With r²SCAN on HSE06 geometries, we obtain for scandium substituting for hafnium neighboring tantalum substituting for hafnium (Sc$_{Hf}$–Ta$_{Hf}$) in o-HfO$_{2}$ (Pca2$_{1}$, orthorhombic) (charge +1, spin 1/2, about C1 symmetry, nucleus: O with 3 Hf at 2.01 to 2.23 Å, 2.57 Å from the atom with the most spin) (remark: the electron may be partly the host's own) a ¹⁷O C$_{Q}$ of 1.95 MHz and a Voronoi atomic spin population ρ of 0.106 electrons.